DFT (PBE) gives the TiVW₂N₂(100) surface (Imm2) (d_slab = 8.4 Å) a density of states within about 0.2 eV of the Fermi level of 0.723 states/eV per atom. DFT (r2SCAN) gives the TiCrO₄(100) surface (Pmn2₁) (d_slab = 4.4 Å) (remark: doubtful: it includes the strain energy of another functional's geometry) a surface energy of 1.45 J/m².